| Formula | Symmetry | Case | observed | Method | Remark | ΔHf [eV/atom] |
|---|---|---|---|---|---|---|
| beta-Ge₃N₄ | - | initial structure: P63 | Ge3N4 (phase not stated): formation enthalpy = -15.7 kcal/mol (298 K) | GGA-PBEsol | - | -0.14 |
| Ni₃Cr₄KO₁₂ | Im3̄ | - | - | PBE+U | - | -1.67 |
| quartz-type BPO₄ | - | - | - | r²SCAN | doubtful: it includes the strain energy of another functional's geometry | -2.50 |
| ordered MoSe₁.₂₅Te₀.₇₅ | P3m1 | - | - | PBE+D3(BJ) | - | -0.50 |
| CoAg₂GeO₄ | P3̄m1 | - | - | PBE+D3(BJ) | - | -0.84 |
| MgZnSc4O8 | F-43m | - | - | SevenNet-0 (machine-learned potential) | - | -3.13 |
| ordered Hf₀.₂₅Zr₀.₇₅Se₂ | Cmmm | - | - | SevenNet-l3i5 (machine-learned potential) | doubtful: it relaxed to a cell whose proportions differ from the given one's by over 8% | -1.08 |
| NbVSe5 | Cm | - | - | WC | - | -0.35 |
| HgSbS₂ | R3̄m | - | - | GGA-PBEsol | doubtful: it includes the strain energy of another functional's geometry | -0.13 |
| Cd₃PbTe₄ | R3m | - | - | r²SCAN | - | -0.48 |
| MgZnSn2O6 | R3 | - | - | GGA-PBE | - | -1.67 |
| Co₆WTa | P6̄m2 | - | - | GGA-PBE | - | -0.16 |
| Zr₂Hf₄CN₅ | Cm | - | - | GGA-PBEsol | - | -1.83 |
| SrTiO3 | P4/mbm | - | SrTiO3 (cubic, Pm-3m): formation enthalpy = -1684 kJ/mol | MACE-MPA-0 (machine-learned potential) | - | -3.30 |
| Pb2BiVO6 | P4/mmm | - | - | GGA-PBE | not the ground state; doubtful: it includes the strain energy of another functional's geometry | -1.29 |
| MoW₂S₉ | Cmmm | - | - | revTPSS | doubtful: it includes the strain energy of another functional's geometry | 0.05 |
| NiCoSSe | P6̄m2 | - | - | MACE-MPA-0 (machine-learned potential) | - | -0.22 |
| Ga₂AlScO₆ | R3 | - | - | GGA-PBEsol | - | -2.62 |
| K4Pd3AuPb4 | C222 | - | - | GGA-PBE | doubtful: it includes the strain energy of another functional's geometry | -0.20 |
| PbNbCSn | P3m1 | - | - | PET-OMat-S (machine-learned potential) | - | 0.66 |
| Pb₃SSeTe | P3m1 | - | - | r²SCAN | - | -0.61 |
| hexagonal FeMnP | - | - | - | AM05 | doubtful: it includes the strain energy of another functional's geometry | -0.61 |
| Al₂Ga₂PAs₃ | Cm | - | - | GGA-PBEsol | doubtful: it includes the strain energy of another functional's geometry | -0.38 |
| AlAuRu₃B₇ | Pm | - | - | GGA-PBE | doubtful: it includes the strain energy of another functional's geometry | -0.01 |